We ran r²SCAN on the H interstitial near the SiO₂/4H-SiC(1-100) interface (5.6 Å into the amorphous SiO2 from interface 2, bonded to 1 O at charge +1, bonded to 1 Si at charge -1, Fermi level at the VBM of 4H-SiC, against H2 molecules) (remark: one site in one model; the H stays a proton, with its electrons on the stack's own atoms; not checked against measurements) and found that its E^f (q = 0) is 2.09 eV.